According to r2SCAN, KRbCo4Se4 in Cmmm, #65 (remark: doubtful: it relaxed to a cell whose proportions differ from the given one's by over 8%) has an average volume per atom of 21.4 Å³ per atom. At the LDA level, Mg4SeSTe2 in I-4 shows an average volume per atom of 27.5 Å³ per atom. At the MACE-MPA-0 (machine-learned potential) level, MgLaYAl in F-43m, #216 shows an average volume per atom of 27.0 Å³ per atom. At the PBEsol level, CdZn2Se2Te in P3m1 shows an average volume per atom of 26.0 Å³ per atom. According to PBEsol, NbNiSi in Pnma, #62 has an average volume per atom of 13.2 Å³ per atom. At the MACE-MPA-0 (machine-learned potential) level, TaW3 in Immm, #71 shows an average volume per atom of 16.5 Å³ per atom. According to PBEsol+D3, CsCd2BO3Cl2 in R32 has an average volume per atom of 25.3 Å³ per atom. According to r2SCAN, Ba2CaRuFe2O9 in P-3m1 has an average volume per atom of 12.2 Å³ per atom.